DFT results

Compound & System & Theory & Remark & Shortest axis of the pseudocubic unit cell [angstrom] & Intermediate pseudo-cubic cell parameter [angstrom] & Longest edge of the pseudocubic cell [angstrom] \\
\hline
polar orthorhombic ZrO$_{2}$ (space group Pca2₁) & clamped to the polar phase's (011) plane at -2% biaxial strain, in its own lowest orientation & LDA & not checked against measurements & 5.023 & 5.025 & 5.109 \\
Pca2₁ Hf$_{0.5}$Zr$_{0.5}$O$_{2}$ with 3.12% Be on cation sites, compensated by vacancies on 1.56% of O sites & clamped to the polar phase's (001) plane at +2% biaxial strain, in its own lowest orientation, one quasi-random Zr16Hf15BeO63 cell & LDA & not checked against measurements & 4.935 & 5.095 & 5.294 \\